DFT results

PBEsol+SOC gives intermetallic AlLaSn (space group P63/mmc) (remark: doubtful) a density of states within about 0.2 eV of the Fermi energy of 0.264 states/eV per atom.